- subsurface H_i in Ir(111), H in its lowest-energy position at 2.15–4.3 Å depth, 1.7 atoms nm⁻²: rev-vdW-DF2 dissociative absorption energy of gaseous H₂ per H atom (negative for exothermic uptake) 1.04 eV
- subsurface N_i in Cu(110), 1.8 N nm⁻², minimum-energy subsurface site no deeper than 2.15 Å: r²SCAN+rVV10 on rescaled rev-vdW-DF2 geometries (remark: the same calculation in rev-vdW-DF2 missed its lab check on pure metals; a host atom moved far off its site) absorption energy of N relative to NH₃(g) − 3/2 H₂(g) (negative = exothermic) 2.50 eV, energy relative to the adsorbed state N* 0.75 eV
- S at a subsurface interstitial site of the Ni/Si-terminated NiSi(010) surface, axes b < a < c, 1.7 S atoms/nm², most stable site up to 2.15 Å deep: rev-vdW-DF2 (remark: this method missed its lab check on pure metals; metastable, as a structure with a displaced host atom lies over 1 eV lower) E_abs (S reference: H₂S(g) − H₂(g), exothermic if < 0) 2.38 eV, energy relative to the adsorbed state S* 4.29 eV
- subsurface interstitial H under the Al-terminated NiAl(100) surface, 1.5 H atoms/nm², most stable site up to 2.15 Å deep: rev-vdW-DF2 (remark: this method missed its lab check on pure metals; the clean slab may be magnetic) dissociative absorption energy of gaseous H₂ per H atom (negative for exothermic uptake) 0.76 eV
- subsurface interstitial S under the Pt(111) surface, 2.1 S atoms/nm², most stable site 2.15 to 4.3 Å deep: rev-vdW-DF2 (remark: this method missed its lab check on pure metals; in this small cell a structure with slid planes lies lower) E_abs (S reference: H₂S(g) − H₂(g), exothermic if < 0) 2.32 eV, energy relative to the adsorbed state S* 4.40 eV
- carbon interstitial in the subsurface region of Al₃Ta(110) (Al-terminated), 1.4 C nm⁻², minimum-energy subsurface site no deeper than 2.15 Å: BEEF-vdW on rescaled rev-vdW-DF2 geometries (remark: the same calculation in rev-vdW-DF2 missed its lab check on pure metals) energy of absorption of carbon with respect to gaseous CH₄ minus 2 H₂ (negative when exothermic) 2.16 eV, energy relative to the adsorbed state C* -0.60 eV
- subsurface interstitial O under the Si/Ti-terminated C54-TiSi₂(131) surface, axis order a < b < c, 1.4 O·nm⁻², most stable site in the 2.15–4.3 Å subsurface region: rev-vdW-DF2 (remark: this method missed its lab check on pure metals) E_abs (O reference: H₂O(g) − H₂(g), exothermic if < 0) 0.75 eV, energy relative to the adsorbed state O* 2.69 eV
- subsurface F_i in Rh(110), 1.6 F nm⁻², minimum-energy subsurface site no deeper than 2.15 Å: BEEF-vdW on rescaled rev-vdW-DF2 geometries (remark: the same calculation in rev-vdW-DF2 missed its lab check on pure metals; a host atom moved far off its site) F absorption energy relative to gas-phase HF − ½ H₂ (negative = exothermic) 3.85 eV, energy relative to the adsorbed state F* 4.04 eV